bare TiN (100) substrate, C atom (bonded to 2 H and 2 C; one of 2 alike) of intact adsorbed BuOH, coverage 0.86 per nm² by PBEsol ΔSCF on r²SCAN+rVV10 geometries (remark: not checked against measurements; the hole is probably overscreened in this small cell) => core-level C 1s binding-energy shift (relative to C bonded to 2 H and 2 C in gaseous BuOH, a mean over 2 such atoms, after adding the adsorbate-free surface's work function) -1.25 eV
atomic F on the Si-terminated hexagonal MoSi2(10-11) surface, the most weakly bound atom of an adsorbed layer of 5.6 F atoms/nm² (4 per cell), with the others left on the surface, most stable site by rev-vdW-DF2 => height of F above the clean surface's top atoms 2.16 Å, distance from F to the nearest Si 1.62 Å, distance from F to the nearest other F of the layer 2.53 Å, Bader charge of F -0.82 e